Computed values

According to r²SCAN+rVV10, polar orthorhombic (Pca21) HfO2 with Y on 6.25% of the cation sites and P on 6.25% of the cation sites (stress-free, one quasi-random Hf28Y2P2O64 cell) has a mean Bader charge of Y of 2.26 e, a mean Bader charge of Hf of 2.73 e, a mean Bader charge of P of 3.85 e and a mean Bader charge of O of -1.38 e.